When a (111) slab in vacuum with 8 cation layers cleaved from bulk cubic ZrO₂ (space group P-43m) (bare, held to its symmetry) is calculated with one-shot HSE06 on r²SCAN+rVV10 orbitals and geometries (remark: not checked against measurements), the energy of the crystal that it was cut from relative to the bulk monoclinic (P21/c) phase is 126.6 meV per cation.
We ran r²SCAN on r²SCAN+rVV10 geometries on a free-standing (001) film of 6 cation layers cut from polar orthorhombic (Pca21) HfO2 (polar axis c, with 2 × (O added as a peroxide) on each face per 26 Å² cell, faces named by its polarization as cut) (remark: not checked against measurements) and found that its energy of the crystal that it was cut from relative to the bulk monoclinic (P21/c) phase is 61.7 meV per cation.
We ran r²SCAN+rVV10 on a free-standing (101) film of 8 cation layers cut from polar orthorhombic (Pca21) Hf0.5Zr0.5O2 (polar axis c, Hf and Zr in alternate planes, with 5 H2O taken up on each face per 37 Å² cell) (remark: not checked against measurements) and found that its energy of the crystal that it was cut from relative to the bulk monoclinic (P21/c) phase is 38.7 meV per cation.